Simulation summary

orthorhombic Hf₃CSb [Cmcm, orthorhombic] by isotropic Eliashberg theory in r2SCAN → superconducting critical temperature Tc from the isotropic Eliashberg equations 0.3 K
tetragonal TiSc₄N₅ [I4/m, tetragonal] by isotropic Eliashberg theory in PBEsol → superconducting critical temperature Tc from the isotropic Eliashberg equations 0.0 K
orthorhombic AgCu₇ [Pmmm, orthorhombic] by isotropic Eliashberg theory in r2SCAN → superconducting critical temperature Tc from the isotropic Eliashberg equations 0.0 K
orthorhombic Pd₄Sc₅Si₆ [Immm, orthorhombic] by isotropic Eliashberg theory in r2SCAN → superconducting critical temperature Tc from the isotropic Eliashberg equations 0.0 K